First-principles data

crystal  system  functional  remark  result
methylated amorphous SiO2 with 2.8 Si-CH3/nm² and 1.4 OH/nm² (model of SiOCH)  reaction nPrCOOH → C4H7O2* + H* (by O-H scission, opening one of the surface's Si-O bonds; nPrCOOH = butanoic acid), 1.45 nm² supercell, gas pressure 10 Pa  transition-state theory on ωB97M-V//r2SCAN+rVV10  r2SCAN+rVV10 missed its lab check on sticking probabilities; one patch of a glass that a learned potential made; the slab may have a lower form; with estimated vibrations  base-10 logarithm of the unimolecular rate constant from the adsorbed state in s⁻¹ at 250 °C -3.9
amorphous HfO2 with 6.7 OH per nm²  reaction C3H9Si* + H2O → C3H10OSi + H* at a full inhibitor layer of methoxytrimethylsilane (bound by SiMe3(OMe) + H* → SiC3H9* + CH4O; 2.5 per nm²), 1.19 nm² cell, gas at 10 Pa  transition-state theory on HSE06-D3(BJ)//r2SCAN+rVV10  r2SCAN+rVV10 missed its lab check on layers' densities and losses; one patch of a glass that a learned potential made; with estimated vibrations  base-10 logarithm of the unimolecular rate constant from the adsorbed state in s⁻¹ at 250 °C -7.2
bare (111) face of copper  reaction Hf(NMe2)4 → Hf(NMe2)3* + NMe2* (Hf(NMe2)4 = tetrakis(dimethylamido)hafnium) at a full inhibitor layer of hexafluoroacetylacetone (enol) (bound by Hhfac → C5HO2F6* + ½ H2; 2.7 per nm²), 1.48 nm² supercell, gas pressure 10 Pa  transition-state theory on optB88-vdW//r2SCAN+rVV10  not checked against measurements; from a constrained structure, not a true saddle; the inhibitors move aside, over an unknown barrier; with estimated vibrations  base-10 logarithm of the unimolecular rate constant from the adsorbed state in s⁻¹ at 250 °C -9.2
Cu2O(100) surface bearing 5.6 bridging OH groups per nm², representing the native oxide of copper  reaction Hf(NMe2)4 → Hf(NMe2)3* + NMe2* (Hf(NMe2)4 = tetrakis(dimethylamido)hafnium) at a full inhibitor layer of 3-hexyne (bound by hexyne + H* → C6H11*; 2.8 per nm²), less one molecule per cell,, 1.43 nm² supercell, gas pressure 10 Pa  transition-state theory on optB88-vdW//r2SCAN+rVV10  not checked against measurements; an unconfirmed saddle; with estimated vibrations  base-10 logarithm of the unimolecular rate constant from the adsorbed state in s⁻¹ at 250 °C -1.9
clean amorphous Al2O3  reaction MoF6 → MoF5* + F*, 1.11 nm² supercell, gas pressure 10 Pa  transition-state theory on HSE06-D3(BJ)//r2SCAN+rVV10  r2SCAN+rVV10 missed its lab check on sticking probabilities; a higher saddle may lie on the way; one patch of a glass that a learned potential made; the adsorbed molecule has a nearly broken bond  base-10 logarithm of the unimolecular rate constant from the adsorbed state in s⁻¹ at 250 °C 12.1
bare (110) face of molybdenum  reaction SiMe3Cl → C3H8ClSi* + H* (by C-H scission; SiMe3Cl = chlorotrimethylsilane), 1.12 nm² supercell, gas pressure 10 Pa  transition-state theory on rev-vdW-DF2//r2SCAN+rVV10  this method missed its lab check on sticking probabilities; with estimated vibrations  base-10 logarithm of the unimolecular rate constant from the adsorbed state in s⁻¹ at 250 °C 7.9
clean TiN(100)  reaction Mo(PhEt)2 → Mo(PhEt)* + PhEt* (Mo(PhEt)2 = bis(ethylbenzene)molybdenum) at a full inhibitor layer of butanethiol (bound by BuSH → C4H9S* + ½ H2; 5.6 per nm²), less one molecule per cell,, 1.78 nm² supercell, gas pressure 10 Pa  transition-state theory on optB88-vdW//r2SCAN+rVV10  not checked against measurements; from a constrained structure, not a true saddle; its electronic state is in doubt; the inhibitors move aside, over an unknown barrier; the reference layer relaxed to a lower form; with estimated vibrations  base-10 logarithm of the unimolecular rate constant from the adsorbed state in s⁻¹ at 250 °C -66.3
bare W(110)  reaction [C5H7O2]* + MoOF4 → F* + [C5H7O2]MoOF3* at a full inhibitor layer of acetylacetone (enol) (bound by Hacac → C5H7O2* + ½ H2; 2.7 per nm²), 1.48 nm² cell, gas at 10 Pa  transition-state theory on rev-vdW-DF2//r2SCAN+rVV10  not checked against measurements; an unconfirmed saddle; the adsorbed precursor is ionized, so this holds only at about one per cell; with estimated vibrations  base-10 logarithm of the unimolecular rate constant from the adsorbed state in s⁻¹ at 400 °C 3.3